DFT results

At the r2SCAN level, CaAgAl4 in Cmcm shows a PDOS(E_F) of calcium 3d orbitals per eV per atom of Ca of 0.26, a PDOS(E_F) of silver 4d orbitals per eV per atom of Ag of 0.033 and a PDOS(E_F) of aluminum 3p orbitals per eV per atom of Al of 0.18.

At the r2SCAN level, CuScSnSe₃ in Pnma, No. 62 shows a Se 4p PDOS per atom integrated over occupied states of 4.7 and a barycentre of the filled part of the Se 4p band referenced to the valence band edge E_v of -3.00 eV.

According to r2SCAN, Na5HgS3 in C2/c has a PDOS(E_F) of mercury 5d orbitals per eV per atom of Hg of 0.003 and a PDOS(E_F) of sulfur 3p orbitals per eV per atom of S of 0.071.

At the r²SCAN+rVV10 level, Ag₂SbCl₈ in C2/m, No. 12 shows a density of states at the Fermi level with spin-orbit coupling of 0.15 per eV per atom.